Simulation summary

atomic S adsorbed on ferromagnetic Co(0001), 2.1 S atoms/nm², most stable site
functional: BEEF-vdW on rescaled rev-vdW-DF2 geometries
remark: the same calculation in rev-vdW-DF2 missed its lab check on pure metals
adsorption energy (S taken from gaseous H2S minus H2, negative if exothermic): -1.82 eV

one CH4 molecule on H-terminated porous monolayer h-BN (free-standing, ten-atom two-fused-ring pore, 8 rim atoms with one H each), the relaxed defect's two sides differ, and one is called the upper
functional: r²SCAN+rVV10
remark: r2SCAN+rVV10 missed its lab check on the few such cases measured
adsorption energy (in its physisorption well on the upper side on the way in, negative if bound): -0.136 eV
barrier to pass through the sheet from its deepest physisorption well: 0.50 eV

H-covered AlN(0001) surface, reaction InCH3(g) → InCH3* (adsorption of a growth species), H on three top atoms in four, 1.00 nm² cell
functional: ωB97M-V//r²SCAN+rVV10
remark: not checked against measurements
adsorption energy (negative if bound): -2.62 eV

boron atom adsorbed on the Si/Ti termination of Ti5Si3(0001), 2.1 B atoms/nm², most stable site
functional: BEEF-vdW on rescaled rev-vdW-DF2 geometries
remark: the same calculation in rev-vdW-DF2 missed its lab check on pure metals
adsorption energy (B taken from gaseous BH3 minus 3/2 H2, negative if exothermic): -0.19 eV